BeZnSi2P4 (space group I-4)
functional: r2SCAN's harmonic phonons, and in part a learned potential's expansion of a structure that it relaxed and DFT didn't
zero-point shift of the gap, with r2SCAN's phonons: -71 meV
shift of the gap at 300 K from the static crystal's, with r2SCAN's phonons: -117 meV
change of the gap with temperature near 300 K, with r2SCAN's phonons: -0.254 meV/K

tetragonal KLi2SbS4 (space group I-42m, tetragonal)
functional: r2SCAN's harmonic phonons, and in part a learned potential's expansion of a structure that it relaxed and DFT didn't
zero-point shift of the gap, with r2SCAN's phonons: -250 meV
shift of the gap at 300 K from the static crystal's, with r2SCAN's phonons: -412 meV
change of the gap with temperature near 300 K, with r2SCAN's phonons: -0.882 meV/K

wurtz-kesterite Li2ZnSnS4
functional: r2SCAN's harmonic phonons, and in part a learned potential's expansion of a structure that it relaxed and DFT didn't
zero-point shift of the gap, with r2SCAN's phonons: -218 meV
shift of the gap at 300 K from the static crystal's, with r2SCAN's phonons: -406 meV
change of the gap with temperature near 300 K, with r2SCAN's phonons: -0.959 meV/K